| compound | space group | functional | result |
|---|---|---|---|
| Cu2CdI4 | P-42m | r²SCAN+rVV10 | V_zz(Cu) -0.45 ×10²¹ V/m²; Cu-site field-gradient asymmetry parameter 0.36; magnitude of the Cu quadrupole coupling constant 2.40 MHz; position of the highest-frequency peak in the copper NQR spectrum 1.23 MHz; V_zz(Cd) -0.47 ×10²¹ V/m²; Cd-site field-gradient asymmetry parameter 0.00 |
| SnBaSi₂O₆ | Cmcm | DFT-r2SCAN | V_zz(Ba) -9.16 ×10²¹ V/m²; Ba-site field-gradient asymmetry parameter 0.08; magnitude of the Ba quadrupole coupling constant 52.3 MHz; position of the highest-frequency peak in the barium NQR spectrum 26.2 MHz; V_zz(Sn) -14.3 ×10²¹ V/m²; Sn-site field-gradient asymmetry parameter 0.05 |
| Hf3Rh2Sn3 | P-62m | DFT-r2SCAN | V_zz(Hf) 21.8 ×10²¹ V/m²; Hf-site field-gradient asymmetry parameter 0.21; magnitude of the Hf quadrupole coupling constant 1773 MHz; position of the highest-frequency peak in the hafnium NQR spectrum 378 MHz; V_zz(Rh) 3.05 ×10²¹ V/m²; Rh-site field-gradient asymmetry parameter 0.00 |
| CsHI₃ | P1̄ | r²SCAN+rVV10 | V_zz(Cs) -2.70 ×10²¹ V/m²; Cs-site field-gradient asymmetry parameter 0.50; magnitude of the Cs quadrupole coupling constant 0.224 MHz; position of the highest-frequency peak in the cesium NQR spectrum 0.047 MHz; V_zz(H) 0.67 ×10²¹ V/m²; H-site field-gradient asymmetry parameter 0.06 |
| AuGeTe | P2₁/c | r²SCAN+rVV10 | V_zz(Ge) -13.1 ×10²¹ V/m²; Ge-site field-gradient asymmetry parameter 0.35; magnitude of the Ge quadrupole coupling constant 62.2 MHz; position of the highest-frequency peak in the germanium NQR spectrum 10.3 MHz; V_zz(Te) -3.65 ×10²¹ V/m²; Te-site field-gradient asymmetry parameter 0.85 |
| delafossite CuNdO₂ | - | DFT-r2SCAN | V_zz(Cu) -9.28 ×10²¹ V/m²; Cu-site field-gradient asymmetry parameter 0.00; magnitude of the Cu quadrupole coupling constant 49.3 MHz; position of the highest-frequency peak in the copper NQR spectrum 24.7 MHz; V_zz(O) 4.88 ×10²¹ V/m²; O-site field-gradient asymmetry parameter 0.00 |
| NpAc₂Na₃Te₆ | C2/m | r²SCAN+rVV10 | V_zz(Ac) 3.77 ×10²¹ V/m²; Ac-site field-gradient asymmetry parameter 0.44 |
| In₂MgSr₈ | Immm | DFT-r2SCAN | V_zz(Mg) 1.29 ×10²¹ V/m²; Mg-site field-gradient asymmetry parameter 0.68; magnitude of the Mg quadrupole coupling constant 6.23 MHz; position of the highest-frequency peak in the magnesium NQR spectrum 1.74 MHz; V_zz(In) -6.74 ×10²¹ V/m²; In-site field-gradient asymmetry parameter 0.27 |
| TaMnSe₄ | P2/m | r²SCAN+rVV10 | V_zz(Mn) 2.20 ×10²¹ V/m²; Mn-site field-gradient asymmetry parameter 0.21; magnitude of the Mn quadrupole coupling constant 17.6 MHz; position of the highest-frequency peak in the manganese NQR spectrum 5.23 MHz; V_zz(Ta) 14.8 ×10²¹ V/m²; Ta-site field-gradient asymmetry parameter 0.54 |
| ScPmS₃ | Pnma | DFT-r2SCAN | V_zz(Sc) 1.43 ×10²¹ V/m²; Sc-site field-gradient asymmetry parameter 0.42; magnitude of the Sc quadrupole coupling constant 7.59 MHz; position of the highest-frequency peak in the scandium NQR spectrum 1.60 MHz |
| AlFeCoSe₄ | P4₁22 | DFT-r2SCAN | V_zz(Al) -0.52 ×10²¹ V/m²; Al-site field-gradient asymmetry parameter 0.49; magnitude of the Al quadrupole coupling constant 1.83 MHz; position of the highest-frequency peak in the aluminum NQR spectrum 0.528 MHz |
| Mn3FeN | Cmmm | DFT-r2SCAN | V_zz(Fe) -3.00 ×10²¹ V/m²; Fe-site field-gradient asymmetry parameter 0.36; V_zz(N) -0.55 ×10²¹ V/m²; N-site field-gradient asymmetry parameter 0.05; magnitude of the N quadrupole coupling constant 0.270 MHz; position of the highest-frequency peak in the nitrogen NQR spectrum 0.206 MHz |
| Zn₂ZrGe₂ | Cmcm | DFT-r2SCAN | V_zz(Zr) 0.84 ×10²¹ V/m²; Zr-site field-gradient asymmetry parameter 0.14; magnitude of the Zr quadrupole coupling constant 3.57 MHz; position of the highest-frequency peak in the zirconium NQR spectrum 1.07 MHz |
| Cu₂Pd₅Si | Pbam | DFT-r2SCAN | V_zz(Cu) 0.99 ×10²¹ V/m²; Cu-site field-gradient asymmetry parameter 0.08; magnitude of the Cu quadrupole coupling constant 5.26 MHz; position of the highest-frequency peak in the copper NQR spectrum 2.63 MHz; V_zz(Si) 2.23 ×10²¹ V/m²; Si-site field-gradient asymmetry parameter 0.79 |
| PbTl₃K₃Br₈ | R3̄m | r²SCAN+rVV10 | V_zz(Pb) 0.69 ×10²¹ V/m²; Pb-site field-gradient asymmetry parameter 0.00 |
| Rb₄SiS₄ | P4₂/nmc | r²SCAN+rVV10 | V_zz(S) 11.8 ×10²¹ V/m²; S-site field-gradient asymmetry parameter 0.22; magnitude of the S quadrupole coupling constant 19.9 MHz; position of the highest-frequency peak in the sulfur NQR spectrum 10.0 MHz |
| NaInPO₄F | C2/c | DFT-r2SCAN | V_zz(Na) 1.87 ×10²¹ V/m²; Na-site field-gradient asymmetry parameter 0.71; magnitude of the Na quadrupole coupling constant 4.70 MHz; position of the highest-frequency peak in the sodium NQR spectrum 2.54 MHz; V_zz(In) 7.81 ×10²¹ V/m²; In-site field-gradient asymmetry parameter 0.36 |
| SnSr₂Se₂S₂ | P2₁/m | r²SCAN+rVV10 | V_zz(Sn) 3.14 ×10²¹ V/m²; Sn-site field-gradient asymmetry parameter 0.91; V_zz(S) 11.4 ×10²¹ V/m²; S-site field-gradient asymmetry parameter 0.14; magnitude of the S quadrupole coupling constant 19.2 MHz; position of the highest-frequency peak in the sulfur NQR spectrum 9.62 MHz |
| Sr₂NpO₆H | P1 | DFT-r2SCAN | V_zz(Np) 58.5 ×10²¹ V/m²; Np-site field-gradient asymmetry parameter 0.92; V_zz(H) 3.58 ×10²¹ V/m²; H-site field-gradient asymmetry parameter 0.03; magnitude of the H quadrupole coupling constant 0.247 MHz; position of the highest-frequency peak in the hydrogen NQR spectrum 0.187 MHz |
| NbMgTeO₆ | P3̄1c | DFT-r2SCAN | V_zz(Mg) 0.30 ×10²¹ V/m²; Mg-site field-gradient asymmetry parameter 0.00; magnitude of the Mg quadrupole coupling constant 1.43 MHz; position of the highest-frequency peak in the magnesium NQR spectrum 0.428 MHz; V_zz(Nb) 7.91 ×10²¹ V/m²; Nb-site field-gradient asymmetry parameter 0.00 |
| NiSrF₆ | R3̄ | r²SCAN+U | V_zz(Sr) 1.74 ×10²¹ V/m²; Sr-site field-gradient asymmetry parameter 0.00; magnitude of the Sr quadrupole coupling constant 12.8 MHz; position of the highest-frequency peak in the strontium NQR spectrum 2.14 MHz; V_zz(Ni) 0.27 ×10²¹ V/m²; Ni-site field-gradient asymmetry parameter 0.00 |
| KH₂F₃ | C2/c | DFT-r2SCAN | V_zz(K) 1.80 ×10²¹ V/m²; K-site field-gradient asymmetry parameter 0.48; magnitude of the K quadrupole coupling constant 2.63 MHz; position of the highest-frequency peak in the potassium NQR spectrum 1.36 MHz; V_zz(H) 1.63 ×10²¹ V/m²; H-site field-gradient asymmetry parameter 0.06 |
| Zn₄MoZr₅ | P4/mmm | DFT-r2SCAN | V_zz(Mo) 8.80 ×10²¹ V/m²; Mo-site field-gradient asymmetry parameter 0.00; magnitude of the Mo quadrupole coupling constant 4.68 MHz; position of the highest-frequency peak in the molybdenum NQR spectrum 1.40 MHz |
| HfRb₄O₄ | P1̄ | DFT-r2SCAN | V_zz(Hf) -10.1 ×10²¹ V/m²; Hf-site field-gradient asymmetry parameter 0.79; magnitude of the Hf quadrupole coupling constant 825 MHz; position of the highest-frequency peak in the hafnium NQR spectrum 165 MHz |
| CuMgAs | P6₃mc | DFT-r2SCAN | V_zz(Mg) 0.58 ×10²¹ V/m²; Mg-site field-gradient asymmetry parameter 0.00; magnitude of the Mg quadrupole coupling constant 2.79 MHz; position of the highest-frequency peak in the magnesium NQR spectrum 0.838 MHz; V_zz(Cu) 0.053 ×10²¹ V/m²; Cu-site field-gradient asymmetry parameter 0.00 |
| Pd₃Sc₂Ca | P4/mmm | DFT-r2SCAN | V_zz(Ca) -2.29 ×10²¹ V/m²; Ca-site field-gradient asymmetry parameter 0.00; magnitude of the Ca quadrupole coupling constant 2.26 MHz; position of the highest-frequency peak in the calcium NQR spectrum 0.483 MHz; V_zz(Sc) 0.80 ×10²¹ V/m²; Sc-site field-gradient asymmetry parameter 0.00 |
| Sn₃Pd₄CaSr₂ | P4̄m2 | DFT-r2SCAN | V_zz(Sr) 1.64 ×10²¹ V/m²; Sr-site field-gradient asymmetry parameter 0.59; magnitude of the Sr quadrupole coupling constant 12.1 MHz; position of the highest-frequency peak in the strontium NQR spectrum 1.96 MHz; V_zz(Ca) 3.43 ×10²¹ V/m²; Ca-site field-gradient asymmetry parameter 0.00 |
| Pt₈Y₂Sb | Amm2 | DFT-r2SCAN | V_zz(Y) -5.99 ×10²¹ V/m²; Y-site field-gradient asymmetry parameter 0.15; V_zz(Sb) -13.7 ×10²¹ V/m²; Sb-site field-gradient asymmetry parameter 0.60; magnitude of the Sb quadrupole coupling constant 180 MHz; position of the highest-frequency peak in the antimony NQR spectrum 50.9 MHz |
| Ga₃Mg₂ | P4/mbm | DFT-r2SCAN | V_zz(Mg) 0.79 ×10²¹ V/m²; Mg-site field-gradient asymmetry parameter 0.32; magnitude of the Mg quadrupole coupling constant 3.78 MHz; position of the highest-frequency peak in the magnesium NQR spectrum 1.11 MHz |
| YMnNi2 | R-3m | DFT-r2SCAN | V_zz(Ni) 2.32 ×10²¹ V/m²; Ni-site field-gradient asymmetry parameter 0.14; magnitude of the Ni quadrupole coupling constant 9.09 MHz; position of the highest-frequency peak in the nickel NQR spectrum 4.56 MHz |
| C₁₀H₁₆N₆NiO₆ | P2₁/c | r²SCAN+rVV10 | V_zz(Ni) 9.64 ×10²¹ V/m²; Ni-site field-gradient asymmetry parameter 0.40; magnitude of the Ni quadrupole coupling constant 37.8 MHz; position of the highest-frequency peak in the nickel NQR spectrum 19.4 MHz |
| Pu₂Br₃F₂ | C2/m | r²SCAN+U | V_zz(F) -3.02 ×10²¹ V/m²; F-site field-gradient asymmetry parameter 0.27 |